Calculated properties

formula & symmetry & case & method & remark & result \\
\hline
orthorhombic Cd6S5Se & C222 & - & PET-OMat-S (machine-learned potential) & - & ΔHf -0.64 eV/atom \\
orthorhombic Li2Ba2BiSb & Imma & +2% equibiaxial strain in (001) & DFT-HSE06 & - & maximum first-shell bond length around bismuth 3.019 angstrom; perpendicular strain ε⊥ along the (001) normal -1.526 % \\
tetragonal V2Co & I4/mcm & - & SevenNet-0 (machine-learned potential) & - & Hill-averaged shear modulus GH 43.82 GPa; polycrystalline Young's modulus (Hill) 122.7 GPa; c11 231.0 GPa; c12 187.8 GPa; c13 175.8 GPa; c33 305.4 GPa \\
Al3Cu7 & Cm & - & DFT-PBEsol & - & V/N 12.4 Å³ per atom \\
hexagonal HgCdTe2 & P63mc & - & Stillinger-Weber (force field) & - & bulk modulus 42 GPa \\
AlCo & Pnma & - & DFT-r2SCAN & - & electronic DOS in a window of about ±0.2 eV centered on the Fermi energy 0.852 states/eV per atom \\
Yb2H3Br & P-3m1 & - & vdW-DF-cx+U+SOC & 4f levels left out & theoretical energy gap 1.61 eV \\
tetragonal Sr3HfTiO7 & I4mm & - & DFT-PBEsol & - & V/N 13.7 Å³ per atom \\
cubic SnTiBr6 & Fm-3m & - & DFT (LDA) & - & bulk modulus 32 GPa \\
trigonal Ti2SnS3Se3 & P3m1 & - & r²SCAN+rVV10 & - & electronic DOS in a window of about ±0.2 eV centered on the Fermi energy 0.133 states/eV per atom \\
tetragonal GaBN2 & P-4m2 & [110] axis strained uniaxially by +1% & DFT-PBEsol & doubtful: the result may have an error that comes from the set-up or the analysis & mh* (harmonic average over directions) 0.570 m_e \\
Pd10CdGaAs2 & Pmmm & -0.5% biaxial strain in the (100) plane & DFT-r2SCAN & - & maximum first-shell bond length around cadmium 2.887 angstrom; perpendicular strain ε⊥ along the (100) normal 0.624 % \\
tetragonal CaIn2S4 & I422 & - & MS2 & - & me* 0.30 m_e \\
In3AlN3As & P3m1 & - & DFT-r2SCAN & - & electronic DOS in a window of about ±0.2 eV centered on the Fermi energy 0.144 states/eV per atom \\
orthorhombic V2CrSi6 & C222 & +3% equibiaxial strain in (100) & PET-OMat-S (machine-learned potential) & - & strain energy 27.55 meV per atom; mean biaxial stress (tension positive) 11.15 GPa \\
monoclinic ReFe & C2/m & - & PBEsol+DMFT & - & largest long-lived d-shell local moment in the paramagnetic state 0.374 μB; maximum instantaneous local moment of a d shell 1.842 μB; quasiparticle mass renormalization 1.392 \\